Computed values

Crystal & Symmetry & System & Functional & Remark & Result & observed \\
\hline
Si2GeSn & P3m1 & -2% biaxial strain in the (0001) plane & GGA-PBE & - & a 4.033 Å; length of lattice vector c 6.853 Å; density ρ 4.258 g/cm^3; average nearest-neighbor distance 2.467 Å; minimum first-shell distance around Ge 2.437 Å; maximum first-shell bond length around germanium 2.458 Å & - \\
monoclinic Mn$_{2}$O$_{4}$Te & P2$_{1}$/c & - & PBE+U & - & a 7.073 Å; lattice parameter b 6.687 Å; length of lattice vector c 11.39 Å; conventional-cell β 126.9 ° & - \\
trigonal S$_{8}$Se$_{2}$Sn$_{4}$Zr & P3m1 & biaxial ε$_{∥}$ = +1.5%, (0001) plane & PBE+D3(BJ) & - & a 3.750 Å; length of lattice vector c 28.80 Å; density ρ 4.642 g/cm^3; average nearest-neighbor distance 2.614 Å; minimum first-shell distance around Se 2.701 Å; maximum first-shell bond length around selenium 2.702 Å & - \\
scheelite-type CaMoO4 & I41/a & - & r²SCAN & - & a 5.226 Å; length of lattice vector c 11.38 Å; density ρ 4.274 g/cm^3; average nearest-neighbor distance 1.888 Å; minimum first-shell distance around O 1.776 Å; maximum first-shell bond length around oxygen 1.776 Å & a = 5.23, c = 11.44 Å, density 4.35 g/cm³ \\
tetragonal CoGa$_{5}$Y & P4/mmm & under 3 GPa pressure & GGA-PBE & - & a 4.182 Å; length of lattice vector c 6.764 Å; density ρ 6.969 g/cm^3; average nearest-neighbor distance 2.596 Å; minimum first-shell distance around Co 2.452 Å; maximum first-shell bond length around cobalt 2.452 Å & CoGa5Y (HoCoGa5 type, P4/mmm) at ambient pressure: a = 4.218, c = 6.805 Å \\
ZnMn2O4 & I41/amd & -1.2% uniaxial strain along [001] & GGA-PBEsol & not the ground state & a 5.713 Å; length of lattice vector c 9.180 Å; density ρ 5.303 g/cm^3; average nearest-neighbor distance 1.929 Å; minimum first-shell distance around O 1.922 Å; maximum first-shell bond length around oxygen 1.968 Å & unstrained ZnMn2O4 (hetaerolite, I41/amd): a = 5.74, c = 9.15 Å, density 5.18 g/cm³ \\
monoclinic AgCrNiO$_{4}$ & P2$_{1}$/m & - & PBE+U & - & a 5.312 Å; lattice parameter b 6.630 Å; length of lattice vector c 5.341 Å; conventional-cell β 116.4 ° & - \\
rhombohedral N$_{2}$SnTi & R-3m & under 15 GPa pressure & GGA-PBEsol & - & a 3.008 Å; length of lattice vector c 17.05 Å; density ρ 7.255 g/cm^3; average nearest-neighbor distance 2.161 Å & - \\
orthorhombic CGe$_{2}$Si$_{3}$ & Imm2 & biaxial ε$_{∥}$ = +3%, (001) plane & GGA-PBEsol & - & a 3.707 Å; lattice parameter b 11.27 Å; length of lattice vector c 5.032 Å; density ρ 3.816 g/cm^3; average nearest-neighbor distance 2.097 Å; minimum first-shell distance around C 1.916 Å & - \\
rhombohedral Ge$_{2}$Si$_{3}$ & R3m & - & GGA-PBEsol & - & a 3.905 Å; length of lattice vector c 47.80 Å; density ρ 3.623 g/cm^3; average nearest-neighbor distance 2.378 Å; minimum first-shell distance around Ge 2.392 Å; maximum first-shell bond length around germanium 2.450 Å & - \\
Ag2Cu2Al & I4mm & - & GGA-PBEsol & - & a 2.981 Å; length of lattice vector c 15.90 Å; density ρ 8.691 g/cm^3; average nearest-neighbor distance 2.568 Å; minimum first-shell distance around Ag 2.655 Å; maximum first-shell bond length around silver 3.094 Å & - \\
tetragonal AgCuSi$_{4}$Zr$_{2}$ & P-4m2 & [110] axis strained uniaxially by -1% & GGA-PBEsol & - & a 3.699 Å; length of lattice vector c 9.209 Å; density ρ 6.144 g/cm^3; average nearest-neighbor distance 2.597 Å; minimum first-shell distance around Si 2.536 Å; maximum first-shell bond length around silicon 2.800 Å & - \\